DFT results

| compound | system | functional | remark | shortest bond length Si-Ni [Å] | longest bond length Si-Ni [Å] | bond length Si-N (to the adsorbate) [Å] |
|---|---|---|---|---|---|---|
| NiSi(010) (clean surface, Pnma indexing, b = shortest axis) | surface Si atom (bonded to 4 Ni, and to N of the adsorbate; 0.1 Å above the adsorbate-free surface's top heavy atom) beside adsorbed atomic N, 0.89 nm⁻² coverage | r2SCAN+rVV10 | the thin slab distorts; the surface is metastable, as it has a lower form | 2.28 | 2.58 | 1.73 |